Calculated properties

Q: What does DFT (r2SCAN) give for the monoclinic WO3 (010) surface [#14] (outermost layer a half-occupied layer of O, subsurface a half-occupied layer of O and W2O3, from the bulk band edges)?
A: The VBM depth below vacuum is 8.2 eV.

Q: What does DFT (r2SCAN) give for the monoclinic KYb(BH4)4 (110) surface [#15] (outermost layer a half-occupied layer of K, subsurface 4 H, from the bulk band edges)?
A: The VBM depth below vacuum is 7.3 eV.

Q: What does hybrid DFT (HSE06) give for the rhombohedral Sr6BiAl(BO3)6 (3-2-12) surface [#148] (outermost layer a half-occupied layer of O, subsurface O, a half-occupied layer of O and O, from the bulk band edges)?
A: The VBM depth below vacuum is 6.5 eV.

Task: estimate the r2SCAN+rVV10 result for the monoclinic C16H6O8Zn2 (110) surface [#15] (outermost layer O, subsurface O and H, from the bulk band edges).
Answer: VBM depth below vacuum 6.3 eV